orthorhombic YF3 (Pnma), H replacing F, on the 8d site with 3 Y + 8 F neighbours at a mean 2.55 Å by r²SCAN (remark: may be far off, from a poor partition) → Bader charge on H for defect charge state q = +2 0.74 e, Bader charge on H for defect charge state q = 0 -0.65 e, Bader charge on H for defect charge state q = -1 -0.71 e, Bader charge on H for defect charge state q = -2 -0.76 e, Bader charge on H for defect charge state q = -3 -0.75 e, Bader charge on H for defect charge state q = -4 -0.88 e
Mg3CdTe4 (P-43m), interstitial H, an ordered alloy by r²SCAN+rVV10 → Bader charge on H for defect charge state q = +1 -0.22 e, Bader charge on H for defect charge state q = -1 -0.87 e